With LAK on r2SCAN geometries, we obtain for an O atom (bonded to 1 In, 1 Ga and 1 Zn; 3.10 Å from the defect) at interstitial H (charge +1; as a hydroxyl; nearest metals Zn at 2.5 Å, Zn at 2.5 Å, In at 2.8 Å, Zn at 3.4 Å and In at 3.5 Å) in low-density amorphous InGaZnO4 (5.53 g/cm³) (remark: such values missed their lab check; a learned potential made the glass) a quadrupole coupling C_Q of ¹⁷O of 4.15 MHz.